Computed values

subsurface boron occupying an interstitial position in Al-terminated theta-CuAl2(001), B areal density 1.4 nm⁻², energetically preferred site between 2.15 and 5 Å deep / rev-vdW-DF2 / B height above the topmost atoms of the clean surface: -3.47 Å / minimum B–Al interatomic distance: 2.07 Å / minimum B–Cu interatomic distance: 2.36 Å / Bader effective charge of B: -2.48 e
Si-terminated PtSi(011) with subsurface interstitial B, cell axes with b < a < c, 1.3 B/nm², most stable site within the top 2.37 Å / rev-vdW-DF2 (remark: a host atom moved far off its site) / B height above the topmost atoms of the clean surface: -1.13 Å / minimum B–Si interatomic distance: 2.01 Å / minimum B–Pt interatomic distance: 2.04 Å / Bader effective charge of B: -0.75 e
the transition state for diffusion of B into the Si-terminated ZrSi2(021) surface, axes c < a < b, 1.6 B atoms/nm², between its most stable site up to 2.58 Å deep and that 2.58 to 5.16 Å deep / rev-vdW-DF2 (remark: the saddle leads to a state with a displaced host atom) / B height above the topmost atoms of the clean surface: -4.56 Å / minimum B–Si interatomic distance: 1.94 Å / minimum B–Zr interatomic distance: 2.55 Å / Bader effective charge of B: -1.36 e